Calculated properties

baddeleyite-type TaNO, (010) surface, film 7.5 angstroms in thickness | HSE06@PBE | ionization potential: 3.96 eV
rutile SnO2 in P4_2/mnm, (100) surface, film 11.9 angstroms in thickness | rSCAN | ionization potential: 8.52 eV; vs measured: SnO2 (P42/mnm): ionisation energy 7.9 eV
gallium arsenide (GaAs), (110) surface, film 4.0 angstroms in thickness | r²SCAN | ionization potential: 5.45 eV; vs measured: ionisation energy 5.56 eV ((110) face)
zinc-blende SiGe in F-43m, (110) surface, d_slab = 3.9 Å, hydrogen termination | HSE06@PBE | ionization potential: 5.38 eV
lead tin oxide (PbSn3O4) in Amm2, nanosheet, 1-layer slab | PBE+D3(BJ) (remark: doubtful) | ionization potential: 4.58 eV
SnO in Pmn21, sheet, 1 layer | r2SCAN+rVV10 | ionization potential: 5.71 eV; vs measured: SnO (P4/nmm): ionisation energy 4.65 eV (film, p-type, measured in air, photoelectron spectroscopy in air)
Ca3CdO4 in P4/mmm, (110) surface, 11.9 Å film | r²SCAN | ionization potential: 4.26 eV
rubidium zinc bromide (RbZnBr3) in P6_3/mmc, (10-10) surface, film 19.1 angstroms in thickness | GGA-PBEsol | ionization potential: 5.64 eV
In3Se2S in Cm, nanosheet, 2-layer slab | PBE+D3(BJ) | ionization potential: 5.77 eV
SnZnSe2 in R3m, sheet, 1 layer | GGA-PBE (remark: doubtful) | ionization potential: 5.28 eV
Hf2ZrSe3S2Te, nanosheet | LDA | ionization potential: 5.41 eV
WMoSe4 in C2/m, sheet, 2 layers | HSE06@PBE | ionization potential: 5.17 eV
PbSe, (110) film, about 9 Å thick | LDA | ionization potential: 4.94 eV
FeCl3 in P312, sheet, 2 layers | GGA-PBEsol | ionization potential: 7.09 eV
rock-salt AgCl, (001) surface, film 10.9 angstroms in thickness | HSE06@PBE | ionization potential: 6.55 eV; vs measured: AgCl (Fm-3m): ionisation energy 6 eV (photoemission threshold)
Ga2SeS in R3m, sheet, 3 layers | revPBE+D3(BJ)+SOC (remark: doubtful) | ionization potential: 5.02 eV